Simulation summary

cubic boron monoarsenide (F-43m), substitutional copper impurity at the boron site, charge -2, atom: As with 3 B at 2.05 Å and 1 Cu at 2.21 Å, 2.2 Å from the defect | PBEsol ΔSCF on r2SCAN geometries (remark: such values missed their lab check; one k-point can split like atoms by about 0.3 eV) | core-level As 3d binding-energy shift (relative to the perfect crystal) -1.75 eV
Al2O3 on As-terminated GaAs(001), As atom (bonded to 2 Ga at 2.52 to 2.57 Å and 1 As at 2.53 Å; 0.0 Å from the defect's centre; 0.7 Å into the GaAs from the interface) at an As dangling bond (backed by two Ga and one As) (charge -1; 0.7 Å into the GaAs from the interface) in a stack | PBEsol ΔSCF on HSE06 geometries (remark: atoms' shifts narrowly missed their lab check; one small model of the interface) | core-level As 3d binding-energy shift (relative to the same atom without the defect) -0.87 eV | initial-state part of the As 3d shift (relative to the same atom without the defect) -0.69 eV | final-state (screening) part of the As 3d shift (relative to the same atom without the defect) -0.18 eV
zinc-blende AlAs (F-43m), Te on As's site, charge +1, atom: As with 4 Al at 2.43 to 2.46 Å, 4.1 Å from the defect | HSE06 ΔSCF on r2SCAN geometries (remark: such values missed their lab check; one k-point can split like atoms by about 0.3 eV) | core-level As 3d binding-energy shift (relative to the perfect crystal) 0.35 eV
4H-carborundum, P replacing Si next to As replacing Si (PSi–AsSi), 4H polytype, charge 0, on the Si site with 4 C at 1.88 to 1.89 Å and the Si site with 4 C at 1.89 to 1.90 Å, atom: As with 4 C at 1.97 to 2.48 Å, part of the defect | PBEsol ΔSCF on r2SCAN geometries (remark: such values missed their lab check) | core-level As 3d binding-energy shift (relative to As on Si's site at charge +1) -1.93 eV
gallium monoarsenide (GaAs), Te replacing As next to B replacing Ga (TeAs–BGa), charge +1, atom: As with 1 B at 2.15 Å and 3 Ga at 2.49 to 2.50 Å, 2.1 Å from the defect | PBEsol ΔSCF on r2SCAN geometries (remark: such values missed their lab check; one k-point can split like atoms by about 0.3 eV) | core-level As 3d binding-energy shift (relative to the perfect crystal) 0.45 eV
CuAu-I ordered InGaAs2 (P-4m2), S on As's site next to a vacancy of Ga, In and Ga in alternate (001) planes (the real alloy is mostly random), charge -2, atom: As with 1 Ga at 2.43 Å and 2 In at 2.59 Å, 2.2 Å from the defect | PBEsol ΔSCF on r2SCAN geometries (remark: such values missed their lab check; one k-point can split like atoms by about 0.3 eV) | core-level As 3d binding-energy shift (relative to the perfect crystal) -0.91 eV
Al2O3 on the As-terminated (001) face of In0.5Ga0.5As, As atom (bonded to 1 Ga at 2.45 Å, 1 Al at 2.66 Å and 1 In at 2.67 Å; 1.6 Å from the defect's centre; 0.7 Å into the In0.5Ga0.5As from the interface) at an As dangling bond (backed by one Al, one Ga and one In) with added F (charge -1; spin moment 1 μB; 0.3 Å into the In0.5Ga0.5As from the interface) in a stack | HSE06 ΔSCF (remark: atoms' shifts narrowly missed their lab check; one small model of the interface; the alloy is an ordered stand-in; the mean of any spin-split line; the passivant doesn't stay bonded at the defect; the defect has rebonded away from its first site) | core-level As 3d binding-energy shift (relative to the same atom without the defect) -1.52 eV